| Formula | Space group | System | Method | Remark | Result | measured |
|---|---|---|---|---|---|---|
| Ba₂N | R3̄m, rhombohedral | - | vdW-DF3-opt2 | - | formation energy -0.60 eV/atom | - |
| FeSbOF6 | Cc | transition: Néel | r2SCAN+U fit to orders, mean field | - | mean-field Néel temperature by the fit to orders 24 K | - |
| LiMn₃FeF₁₀ | C2, monoclinic | - | PBE | - | density 3.70 g/cm³; energy above competing phases 42 meV/atom; cohesive energy 4.35 eV/atom | - |
| Li2FeO3 | C2 | element: Fe | r2SCAN, contact part | - | contact hyperfine field at Fe 30.2 T | - |
| CaGa₂Te₄ | I4̄, tetragonal | - | HSE06 | - | calculated least direct gap 2.50 eV | - |
| NaFe₂O₃ | Pc, monoclinic | - | r2SCAN+U | - | calculated least direct gap 1.28 eV | - |
| MgFeF₅ | C2/c, monoclinic | - | r2SCAN+U | - | formation energy -3.10 eV/atom | - |
| ScSeBr | Pmmn, orthorhombic | - | r2SCAN | - | electronic permittivity by r2SCAN 5.80 | - |
| TiVN2 | R-3m | no spin | r2SCAN | - | density 5.83 g/cm³; cohesive energy 6.29 eV/atom; states at Fermi level 0.54 per eV per atom | - |
| α-Na₃SbS₄ | - | - | HSE06 | - | calculated band gap 3.17 eV | - |
| SrPt₂Si₂ | P4/nmm, tetragonal | - | PBE | - | formation energy -0.91 eV/atom | - |
| La₃Ti₂N₅I₂ | P4mm, tetragonal | - | r2SCANh | - | volume 19.7 Å³/atom | - |
| Mn₃FeCo₂As₃ | Amm2, orthorhombic | - | r2SCAN | - | largest atomic moment 3.62 μB; magnetisation 1.27 T; size of the spin polarisation at Fermi level 4 %; lead of parallel spins over the best other order 38.7 meV per magnetic atom | - |
| Cs2BaCaSb2 | P-4m2 | - | HSE06 | - | calculated band gap 1.75 eV | - |
| β-NaFeO2-type ZnGeN₂ | - | - | PBE | - | calculated band gap 1.66 eV | band gap 3.3 eV (orthorhombic) |
| Sc3SBr7 | P3m1 | - | r2SCAN+rVV10 | - | volume 28.1 Å³/atom | - |
| Ti₂ClF₅ | Amm2, orthorhombic | - | r2SCAN+rVV10 | - | bulk modulus 38 GPa | - |
| Sr₃SnSe₄ | R3m, rhombohedral | gap: HSE06, wavelength: 589, thickness: 500 | an independent-particle absorption spectrum (r2SCAN+rVV10, shifted to HSE06's gap) | - | calculated height of the onset of absorption above the band gap 0.14 eV; refractive index at 589 nm 3.18; birefringence at 589 nm 0.068 | - |
| YBS₃ | P2₁/c, monoclinic | - | r2SCAN | - | formation energy -1.43 eV/atom | - |
| MnSbF8 | C2/c | - | r2SCAN+U+rVV10 | the magnetic order is undecided | net magnetic moment 0.00 μB/atom | - |
| KLiTe | P4/nmm, tetragonal | - | PBE | - | bulk modulus 19 GPa | - |
| PbZr3O8 | P1 | - | r2SCAN | - | volume 11.8 Å³/atom | - |
| Fe₂Co₂RhIr₃ | P4mm, tetragonal | - | r2SCAN | the magnetic order is undecided | largest atomic moment 3.08 μB; magnetisation 1.21 T; size of the spin polarisation at Fermi level 19 %; lead of parallel spins over the best other order 3 meV per magnetic atom | - |
| beta-Au₂CuAl | - | - | r2SCAN | - | net magnetic moment 0.00 μB/atom | - |